Calculated properties

* SnCoCl4F2 [P-1]: r2SCAN volume 20.8 Å³/atom
* intermetallic Ti6Mn3Al2Tl [Cmmm], constrained to the Ti6Mn3TlIn2 lattice: r2SCAN lowest optical phonon at the zone centre (negative if imaginary) 88.75 cm⁻¹
* KLi3AgNBr2 [R3m]: HSE06 (remark: doubtful: it includes the strain energy of another functional's geometry) energy of mixing from KLi4NBr2 and KAg4NBr2 in the R-3m structure -41.59 meV/atom
* SnHgLi2SeTe3 [Cm], +1.6% uniaxial deformation along [010]: HSE06 calculated band gap 1.19 eV